Calculated properties

We ran optB86b-vdW on Bi2Sb2S3 [R-3m] and found that its density ρ is 6.56 g/cm³, its formation energy ΔEcp relative to the most competing phases is 24 meV per atom and its DOS(EF) is 0.03 per eV per atom.

We ran r2SCAN meta-GGA on half-Heusler BiNiMg(100) surface (NSP calculation) and found that its E_vac − EF is 4.06 eV.

We ran r2SCAN meta-GGA on the (110) surface of V3S [I-42m] and found that its specific surface energy is 1.75 J m-2.

We ran r2SCAN meta-GGA on scheelite-type BiLiF₄ and found that its K0 is 79 GPa.

We ran HSE06 hybrid DFT on orthorhombic Al₄CaSrO₈ [Imm2, No. 44] and found that its theoretical smallest valence-to-conduction band separation at the same k-point is 6.34 eV and its theoretical band gap in the presence of spin-orbit coupling is 6.04 eV.

We ran r2SCAN meta-GGA on tetragonal Co₄FeMn₅ [P4/mmm, No. 123] and found that its K0 is 170 GPa.

We ran r2SCAN meta-GGA on cubic Be₅Pd [F4̄3m, No. 216] and found that its formation energy from the elements is -0.32 eV atom⁻¹.

When orthorhombic MoYO₃(121) surface [Pnma, No. 62] is calculated with r2SCAN+U, the ionisation energy is 4.38 eV.

We ran r2SCAN meta-GGA on hexagonal PdSe (palladium monoselenide) [P6₃/mmc, No. 194] and found that its upper edge of the occupied d band is -1.32 eV.

We ran r2SCAN with spin-orbit coupling on ullmannite-type IrSbSe [P213] and found that its VB-edge spin splitting Δv from r2SCAN is 176 meV, its r2SCAN spin splitting at the conduction band minimum is 71 meV and its valley splitting Δv of the valence band edge at the r²SCAN level is 0.000 meV.

We ran vdW-DF-cx on trigonal In₂As₂Te₅ [P3̄m1, No. 164] and found that its formation energy from the elements is -0.10 eV atom⁻¹.

When rhombohedral GaFeBi₂O₆ [R3, No. 146] is calculated with HSE06 hybrid DFT, the theoretical bandgap energy is 3.43 eV.

We ran GW (G0W0 from r2SCAN) on monoclinic Li₂B₂Se₅ [C2/c, No. 15] (start: r²SCAN) and found that its theoretical bandgap energy is 2.93 eV.

When triclinic Ti₁₁Ba₄O₂₆ [P1, No. 1] is calculated with r2SCAN+U, the K0 is 128 GPa.

We ran r2SCAN+rVV10 on orthorhombic NiCoMg [Amm2, No. 38] and found that its net magnetization is 0.66 Bohr magnetons per atom.

We ran r2SCAN+U on tetragonal TiCrSbO₆ [P4₂nm, No. 102] and found that its highest magnetic moment on any atom is 2.43 μB, its saturation magnetic polarisation Js is 0.00 T and its energy of the lowest non-ferromagnetic order relative to the ferromagnetic state is -3 meV per magnetic atom.